First-principles data

When a Ga atom (bonded to 4 O; to 5 O without the defect; 2.07 Å from the defect) at an O vacancy with one H 4.3 Å away (charge +1; as H on metal; the missing O was bonded to 3 Ga and 1 Zn; the metals nearest to the vacant site are Ga at 2.1 Å, Zn at 2.2 Å, Ga at 2.4 Å, Ga at 2.5 Å and Ga at 3.1 Å) in a-InGaZnO4 at a low density of 5.53 g/cm³ is calculated with DFT-r2SCAN (remark: such values missed their lab check; a learned potential made the glass; the structure isn't a minimum in HSE06), the C_Q(⁷¹Ga) is -11.5 MHz and the ηQ is 0.33.
When Hg_{Al} in aluminum nitride (charge 0, spin 1/2, about C3v symmetry, nucleus: Hg with 4 N at 2.16 to 2.27 Å, part of the defect, 2.27 Å from the atom with the most spin) is calculated with DFT-HSE06, the net unpaired spin inside the atomic Voronoi polyhedron is 0.097 electrons, the l = 0 projected spin population in the atom's PAW sphere is -0.018 electrons, the atomic p spin population ρp (PAW sphere) is 0.028 electrons and the Nd↑ − Nd↓ in the atom's PAW sphere is 0.090 electrons.
We ran r2SCAN+rVV10 on the reaction CH3* + H* → CH4(g) (recombinative desorption) at two bonded surface atoms (Ga-CH3 and Bi-H) on otherwise adsorbate-free GaAs(110) surface (cell cross-section 1.35 nm² parallel to the surface) and found that its ZPVE correction to the activation barrier is -0.03 eV and its ΔE_ZPE of the reaction, with the products at infinite separation is 0.07 eV.
We ran harmonic transition-state theory on RPBE//rev-vdW-DF2 on the reaction Ru(acac)2(CO)2* → Ru(acac)2(CO)* + CO* on Ru/Si-terminated CsCl-type RuSi(110) (acac: acetylacetonate) (remark: the reactant is unbound in this method, so this means little) and found that its log10 of the forward rate coefficient in s⁻¹ at 200 °C is 11.6, its log10 of the forward rate coefficient in s⁻¹ at 300 °C is 12.0 and its log10 of the forward rate coefficient in s⁻¹ at 400 °C is 12.3.
When a-SiOₓ with x = 1.75 and one extra Ga atom (charge state +1, EF at midgap, averaged over the lowest-energy site of each cell) is calculated with PBEsol on r2SCAN geometries (remark: not checked against measurements; the glass is a bond-switching model), the heat of solution relative to bulk Ga is 1.67 eV and the solution energy relative to a free Ga atom is -1.39 eV.
When a metal with a share of the trapped electrons at interstitial H (charge -1; with two electrons trapped on metals) in amorphous multicomponent oxide with In, Ga and Zn cations in a mole ratio of 1:3:6 is calculated with r2SCAN ΔSCF (remark: not checked against measurements; a learned potential made the glass; without the cell's charged background, about 0.2 eV higher per unit of positive charge; some sites may ionize in a larger cell; most sites include a lasting rearrangement of the glass; most sites are probably less stable than at charge +1), the mean In 3d core-level binding-energy shift over 17 In sites (relative to the In mean in the defect-free film) is -0.41 eV, the In 3d BE shift vs. the defect-free film's In mean (lowest of 17 In sites) is -1.02 eV, the shift in In 3d core-electron binding energy (ΔCEBE) from the In average of the film without defects, maximum of 17 indium sites is -0.02 eV, the In 3d XPS binding-energy shift from the element's average in the defect-free film (mean over the 6 sites 3-fold coordinated by O) is -0.21 eV, the In 3d XPS binding-energy shift from the element's average in the defect-free film (mean over the 10 sites 4-fold coordinated by O) is -0.53 eV and the mean Zn 2p core-level binding-energy shift over 29 Zn sites (relative to the Zn mean in the defect-free film) is -0.10 eV.
We ran transition-state theory with Eckart tunneling on ωB97M-V//ωB97X-D3(BJ) on the gas-phase protolysis B(CH3)3 + CH3C(O)OH → B(CH3)2(OC(CH3)(O)) + CH4 (remark: this method missed its lab check on rates) and found that its log10 of the bimolecular rate constant in cm³/(molecule·s) at 100 °C (high-pressure limit) is -20.0, its log10 of the bimolecular rate constant in cm³/(molecule·s) at 200 °C (high-pressure limit) is -19.1, its log10 of the bimolecular rate constant in cm³/(molecule·s) at 300 °C (high-pressure limit) is -18.4 and its log10 of the bimolecular rate constant in cm³/(molecule·s) at 400 °C (high-pressure limit) is -17.9.
We ran DFT-r2SCAN on F at a vacancy of Ru near Ru on Al's site in ruthenium aluminide [Pm-3m, #221] (remark: not checked against measurements; it's magnetic in only some functionals) and found that its formation-energy difference from F_Al is -1.75 eV.